Calculated properties

rVV10 predicts that a sheet of SnBiSbTe4 (R3m) (2 layers) (remark: doubtful) has a CBM depth below vacuum of 4.54 eV. LDA gives an InAlP₂(112̄0) slab (P3m1) (14.0 Å slab) an ionization potential (IP) of 5.48 eV. LAK predicts that In₄AlAs₅ (R3m) has an enthalpy of formation of -0.46 eV atom⁻¹. PBEsol+U predicts that a TiSnO₄(100) slab (Pmn2₁) (7.7 Å slab) has a calculated lowest direct band-gap energy E_dir of 1.432 eV. PBEsol predicts that a MgSnO₃(001) slab (C2/m) (18.1 Å slab) has an average distance from each atom to its closest neighbor of 1.965 angstrom, a height difference between the highest and lowest nuclei in the film of 16.63 angstrom and a shortest interatomic distance of 1.899 angstrom. r2SCAN+rVV10 predicts that In₄Ga₂TeSe₅ (Cm) has an electron band mass of 0.12 m₀. PBE predicts that Hf2Zr3TaN6 (P3m1) has a DOS near E_F (about ±0.4 eV) of 0.292 states/eV per atom. LDA gives Te replacing Cl (Te_Cl) in LiCl (P6₃mc) (site fraction 1/24) a total magnetic moment per cell of 0.998 μB and a largest atomic spin magnetic moment of 0.410 μB. rev-vdW-DF2 gives a sheet of MnNi₂Cl₆ (C2/m) (1L) a calculated energy gap of 0.51 eV. PBE predicts that Ti substituting for Zr in ZrTe (P-6m2) (12.5% Ti) has a DOS near E_F (about ±0.4 eV) of 0.337 states/eV per atom. PBE+D3(BJ) predicts that MgZn3O4 (Pm-3m) (remark: doubtful: it includes the strain energy of another functional's geometry) has a MgO–ZnO mixing energy (Fm3̄m endmembers as reference) of -3.514 meV per atom. MS2 gives a zinc-blende AlAs(110) slab (F4̄3m) (10.0 Å slab) a CBM depth below vacuum of 4.59 eV. In experiments on AlAs (F-43m), the electron affinity is 3.5 eV (300 K). PBEsol gives a W₃Ni(111) slab (Pm3̄m) (4.5 Å slab) a DOS near E_F (about ±0.2 eV) of 1.133 states/eV per atom. SevenNet-l3i5 (machine-learned potential) gives Ti₂SiGeO₈ (Immm) a K_0 of 221 GPa. r²SCAN gives the (10-10) surface of Au2CuSn3 (P-3m1) (11.1 Å film) (remark: doubtful: it includes the strain energy of another functional's geometry) a surface formation energy of 0.73 J m-2. PBE gives a neutral vacancy on the P sublattice (V_P) in CaAg₂P₂ (I4/mmm) (25 atoms per supercell) a DOS near E_F (about ±0.4 eV) of 0.261 states/eV per atom. PBEsol gives Fe₅CoRhPd₃ (P4mm) (remark: doubtful: it includes the strain energy of another functional's geometry) a Fe₅Co₂Pd₃–Fe₅Rh₂Pd₃ mixing energy (P4/mmm endmembers as reference) of 0.140 meV per atom. PBEsol predicts that Co₂Ni₃Si₁₀ (Immm) has a DOS near E_F (about ±0.4 eV) of 0.169 states/eV per atom. r²SCAN gives C14 TaCo₂ (P6₃/mmc) a DOS near E_F (about ±0.4 eV) of 1.299 states/eV per atom. PBE+D3(BJ) gives the (010) surface of B3N2P (Cm) (8.0 Å film) a DOS near E_F (about ±0.2 eV) of 0.066 states/eV per atom. rev-vdW-DF2 predicts that Ga replacing Ge (Ga_Ge) (next to 3 Se) in a sheet of Ge₃SSeTe (site fraction 1/12) has a lattice parameter a of 3.850 angstrom, a vertical height h between the lowest and highest atoms of 9.172 angstrom, an average bond length at the dopant site (3 nearest neighbors) of 2.795 angstrom and a relative change in area per atom of -0.052 %. PBEsol predicts that a CdSnSb₂(112̄0) slab (P3m1) (4.6 Å slab) has an ionization potential (IP) of 5.03 eV. BLYP gives C49 TiSi2 (Cmcm) a DOS near E_F (about ±0.2 eV) of 0.269 states/eV per atom. PBE+D3(BJ) gives a sheet of InGaSeTe (R3m) (1L) an average distance from each atom to its closest neighbor of 2.635 angstrom, a vertical height h between the lowest and highest atoms of 5.241 angstrom and a lattice parameter a of 4.030 angstrom. PBE predicts that a ferroelectric LiNbO₃(112̄0) slab (7.8 Å slab) has a surface formation energy of 1.02 J m-2. WC predicts that Fe replacing Ni (Fe_Ni) in NiO (R3̄m) (site fraction 1/14) (remark: doubtful: the moment doesn't fit the electron count, so bands are partly filled on this k-mesh) has a total magnetic moment per cell of 2.24 μB and a largest atomic spin magnetic moment of 3.415 μB. HSE03 predicts that the (11-20) surface of GaAlNP (P3m1) (3.5 Å film) has a calculated energy gap of 3.23 eV. LDA predicts that GaVC₂ (P6₃mc) has an electron band mass of 0.65 m₀. optB86b-vdW predicts that Ti₃ZrCrN₅ (Cm) (remark: doubtful: it includes the strain energy of another functional's geometry) has an enthalpy of formation of -1.65 eV atom⁻¹. LDA predicts that F substituting for O (site 2 of 3) in MoO3-II (P21/m) (1 in 24) (remark: doubtful) has a total magnetic moment per cell of 0.333 μB and a largest atomic spin magnetic moment of 0.066 μB. RPBE predicts that a neutral vacancy on the Hf sublattice (V_Hf) in HfGeO₄ (Cmmm) (-0.8% biaxial strain in the (010) plane of the ordered structure, 24-atom supercell, referenced to the pure elements) (remark: doubtful: it includes the strain energy of another functional's geometry) has an E_f of 14.15 eV. AM05 predicts that TiMoSi₄ (F222) (remark: doubtful: it includes the strain energy of another functional's geometry) has an enthalpy of formation of -0.65 eV atom⁻¹.